First-principles data

- MnPt2Pd6 [C2/m, monoclinic]: DFT-PBEsol (remark: not the ground state) density of states within about 0.4 eV of the Fermi level 1.269 states/eV per atom, spin polarisation near the Fermi level 14.90 %, largest spin moment on one atom 3.782 μB
- TaCrP [P31m, trigonal], point defect O_i^0, 27-atom cell: DFT-r2SCAN density of states within about 0.4 eV of the Fermi level 0.461 states/eV per atom, spin polarisation near the Fermi level 4.23 %, net spin moment of the cell 1.417 μB, largest spin moment on one atom 1.053 μB
- Hf2Ni9As [P4/mmm, tetragonal], point defect Bi_As, 1 in 4: DFT-PBEsol density of states within about 0.4 eV of the Fermi level 0.426 states/eV per atom
- Ti6CuAl2 [P-62m, hexagonal]: r2SCAN+SOC density of states within about 0.4 eV of the Fermi level 1.019 states/eV per atom
- Hf5Si4 [P63/mcm]: DFT (LDA) density of states within about 0.4 eV of the Fermi level 0.441 states/eV per atom
- Sr5Pd2Ag [Fmmm], neutral N interstitial, 32-atom cell: HISS density of states within about 0.4 eV of the Fermi level 0.459 states/eV per atom
- Ti3IrRhIn3 [P-6, hexagonal]: TM density of states within about 0.4 eV of the Fermi level 0.581 states/eV per atom
- La4Bi3Te [I4/mmm, tetragonal]: HSE03 density of states within about 0.4 eV of the Fermi level 0.281 states/eV per atom
- FeRhNi6 [P4/mmm, tetragonal], point defect Ru_Fe, 1 in 4: DFT-PBEsol density of states within about 0.4 eV of the Fermi level 1.408 states/eV per atom, spin polarisation near the Fermi level -37.50 %, net spin moment of the cell 26.9 μB, largest spin moment on one atom 2.897 μB
- Ca2Y3S6 [C2/m]: HISS (remark: doubtful) density of states within about 0.4 eV of the Fermi level 0.212 states/eV per atom
- Ti12Al4C7P [P-6m2, hexagonal], far pair: DFT-PBEsol density of states within about 0.4 eV of the Fermi level 0.343 states/eV per atom, interaction energy of the pair (negative for attraction) -0.178 eV
- Mg3Y3PtPd2 [P31m, trigonal], point defect Sn_Mg, 1 in 9: DFT-HSE06 density of states within about 0.4 eV of the Fermi level 0.551 states/eV per atom
- AuSb3Se3 [P21/m, monoclinic], point defect Bi_Sb (next to 2 Au and 3 Se), 1 in 12: DFT-r2SCAN density of states within about 0.4 eV of the Fermi level 0.328 states/eV per atom
- hexagonal tantalum disilicide: r2SCAN+SOC density of states within about 0.4 eV of the Fermi level 0.286 states/eV per atom
- La7BiSb2N2 [I4/mmm, tetragonal], point defect F_N, 10% F: DFT-PBEsol density of states within about 0.4 eV of the Fermi level 0.811 states/eV per atom
- Sc4WRu5 [P4/mmm], neutral Sc-on-W antisite, 40-atom cell: DFT-PBEsol density of states within about 0.4 eV of the Fermi level 0.644 states/eV per atom
- Zr2CuAl5 [Pbam, orthorhombic]: r2SCAN+SOC density of states within about 0.4 eV of the Fermi level 0.250 states/eV per atom
- BaPd2P [I41/amd, tetragonal], point defect C_i^0, 32-atom cell: DFT-r2SCAN density of states within about 0.4 eV of the Fermi level 0.298 states/eV per atom
- Nb2VN3 [R32, rhombohedral], point defect Vac_V^0, 24-atom cell: vdW-DF-cx density of states within about 0.4 eV of the Fermi level 0.289 states/eV per atom
- Pt7In [Fm-3m], Ag substituting for In, 1 in 4: HSE12 density of states within about 0.4 eV of the Fermi level 0.736 states/eV per atom
- Nb5Te4 [I4/m, tetragonal], point defect Bi_Nb (12-fold site), 1 in 15: WC density of states within about 0.4 eV of the Fermi level 0.516 states/eV per atom
- V9Zn2Si16 [P1, triclinic], far pair: DFT-HSE06 density of states within about 0.4 eV of the Fermi level 0.316 states/eV per atom
- Ge3Bi2Te6 [Cm, monoclinic], point defect Sb_Te (site 4 of 6), 1 in 18: rVV10 density of states within about 0.4 eV of the Fermi level 0.195 states/eV per atom
- Ni2Zr3Ge4 [C2/m, monoclinic], point defect V_Ge^0 (3-fold site), 27-atom cell: DFT-PBEsol density of states within about 0.4 eV of the Fermi level 0.541 states/eV per atom